Simulation summary

TaWMo<sub>2</sub> (P2/m), +1% (001) biaxial strain
functional: SevenNet-l3i5 (machine-learned potential)
energy relative to the unstrained structure: 3.220 meV per atom
average in-plane normal stress (+ tensile, − compressive): 3.090 GPa

Pd<sub>2</sub>Ni<sub>2</sub>GeSi<sub>3</sub> (Pm), (010) plane strained biaxially by +1.5%, remaining dimensions unchanged
functional: MACE-MPA-0 (machine-learned potential)
energy relative to the unstrained structure: 6.505 meV per atom
average in-plane normal stress (+ tensile, − compressive): 4.782 GPa

rock salt indium(III) nitride, under uniaxial strain of -0.75% in the [001] direction
functional: GFN1-xTB (tight binding)
energy relative to the unstrained structure: 0.660 meV per atom
longitudinal stress in uniaxial tension (+) or compression (−): -2.135 GPa

TiVO<sub>4</sub> (P-42<sub>1</sub>m), +3% (100) biaxial strain
functional: PBEsol
remark: doubtful
energy relative to the unstrained structure: 16.55 meV per atom

Na<sub>2</sub>ZrWS<sub>4</sub> (P-6m2), +1% (11-20) biaxial strain
functional: PET-OMAD-S (machine-learned potential)
energy relative to the unstrained structure: 1.280 meV per atom
average in-plane normal stress (+ tensile, − compressive): 1.175 GPa

Si<sub>8</sub>C<sub>3</sub>Ge<sub>5</sub> (Cm), (001) plane strained biaxially by +2.4%, remaining dimensions unchanged
functional: PET-OMat-S (machine-learned potential)
energy relative to the unstrained structure: 14.05 meV per atom
average in-plane normal stress (+ tensile, − compressive): 5.184 GPa

Sc<sub>6</sub>InN<sub>7</sub> (R-3m), +1.5% (0001) biaxial strain
functional: PBEsol
energy relative to the unstrained structure: 7.188 meV per atom
average in-plane normal stress (+ tensile, − compressive): 6.814 GPa

In<sub>5</sub>PAs<sub>4</sub> (I-4), under uniaxial strain of -3% in the [100] direction
functional: PET-MAD-S 1.6+D3(BJ) (machine-learned potential)
energy relative to the unstrained structure: 3.625 meV per atom
longitudinal stress in uniaxial tension (+) or compression (−): -1.409 GPa

MgZn<sub>3</sub>O<sub>4</sub> (Pmm2), under uniaxial strain of +0.8% in the [100] direction
functional: rigid-ion Morse (force field)
energy relative to the unstrained structure: 0.217 meV per atom
longitudinal stress in uniaxial tension (+) or compression (−): 0.727 GPa

SrCa<sub>3</sub>Zn<sub>2</sub>N<sub>4</sub> (Amm2), +1.5% (001) biaxial strain
functional: SevenNet-0 (machine-learned potential)
energy relative to the unstrained structure: 2.901 meV per atom
average in-plane normal stress (+ tensile, − compressive): 1.759 GPa

GaInAsSb (Pmm2), +4.5% shear deformation between [100] and [010]
functional: PET-OMat-S (machine-learned potential)
energy relative to the unstrained structure: 3.299 meV per atom
shear stress σ<sub>s</sub>: 0.776 GPa

Sc<sub>6</sub>GaN<sub>7</sub> (Immm), +0.5% (001) biaxial strain
functional: SevenNet-l3i5 (machine-learned potential)
energy relative to the unstrained structure: 0.735 meV per atom
average in-plane normal stress (+ tensile, − compressive): 2.071 GPa

TaNbAsP (Pc), -1.6% (010) biaxial strain
functional: PBE
energy relative to the unstrained structure: 12.16 meV per atom
average in-plane normal stress (+ tensile, − compressive): -7.321 GPa

NaCuHfSe<sub>3</sub> (Pnma), under uniaxial strain of +2.4% in the [001] direction
functional: PET-OMat-S (machine-learned potential)
energy relative to the unstrained structure: 3.032 meV per atom
longitudinal stress in uniaxial tension (+) or compression (−): 1.795 GPa

BaPbZr<sub>2</sub>O<sub>6</sub> (P4/mmm), under uniaxial strain of -1.6% in the [001] direction
functional: PET-OMAD-S (machine-learned potential)
energy relative to the unstrained structure: 3.363 meV per atom
longitudinal stress in uniaxial tension (+) or compression (−): -4.768 GPa

HfZr<sub>3</sub>O<sub>8</sub> (I-42m), under uniaxial strain of +2% in the [110] direction
functional: PET-MAD-S 1.6 (machine-learned potential)
energy relative to the unstrained structure: 3.600 meV per atom
longitudinal stress in uniaxial tension (+) or compression (−): 4.962 GPa

CoZnO<sub>2</sub> (P3m1), -2% (0001) biaxial strain
functional: rigid-ion Morse (force field)
remark: not the ground state
energy relative to the unstrained structure: 5.395 meV per atom
average in-plane normal stress (+ tensile, − compressive): -3.802 GPa

InGaAs<sub>2</sub> (Cm), (001) plane strained biaxially by -3%, remaining dimensions unchanged
functional: PET-MAD-S 1.6 (machine-learned potential)
energy relative to the unstrained structure: 21.29 meV per atom
average in-plane normal stress (+ tensile, − compressive): -4.749 GPa

WRu<sub>3</sub>O<sub>8</sub> (P2/m), +4.5% (001) biaxial strain
functional: PET-MAD-S 1.6 (machine-learned potential)
energy relative to the unstrained structure: 28.88 meV per atom
average in-plane normal stress (+ tensile, − compressive): 10.33 GPa

SnPbSi<sub>6</sub> (R3m), -1.5% (0001) biaxial strain
functional: GFN1-xTB (tight binding)
energy relative to the unstrained structure: 4.349 meV per atom
average in-plane normal stress (+ tensile, − compressive): -1.912 GPa

perovskite TiFeO3 (Pnma), -1% biaxial strain in the (100) plane
functional: SevenNet-l3i5 (machine-learned potential)
remark: not the ground state
energy relative to the unstrained structure: 1.629 meV per atom
average in-plane normal stress (+ tensile, − compressive): -2.533 GPa

BaSrTi2O6 (Fm-3m), +1.6% uniaxial strain along [001], other dimensions held
functional: PET-OMat-S (machine-learned potential)
energy relative to the unstrained structure: 2.792 meV per atom
longitudinal stress in uniaxial tension (+) or compression (−): 4.284 GPa

Ti<sub>2</sub>Pt<sub>3</sub>Se<sub>10</sub> (P-3m1), -1.5% (11-20) biaxial strain
functional: PBE+D3(BJ)
energy relative to the unstrained structure: 3.464 meV per atom
average in-plane normal stress (+ tensile, − compressive): -1.786 GPa

sinoite (disilicon dinitride oxide), -3.6% (010) biaxial strain
functional: PBE
energy relative to the unstrained structure: 31.97 meV per atom
average in-plane normal stress (+ tensile, − compressive): -11.31 GPa